Simulation summary

Compound, Method, Remark, Result
CdF2 (111)/LuNbO4 (22-1), r2SCAN+rVV10, -, W_sep 1.93 J/m^2; shortest film–substrate distance 2.18 Å; interface dipole Δ -0.607 eV
TiAl (001)/CdF2 (111), r2SCAN+rVV10, this method failed a lab check: work of separation, W_sep 2.80 J/m^2
P-3m1 MgCl2(0001) on P-3m1 BaMg2Bi2(0001), r2SCAN+rVV10, -, W_sep 0.172 J/m^2; shortest film–substrate distance 3.29 Å; interface dipole Δ -0.454 eV
Li2S (111)/ThO2 (111), r2SCAN+rVV10, -, W_sep 1.39 J/m^2; shortest film–substrate distance 1.84 Å; interface dipole Δ -0.793 eV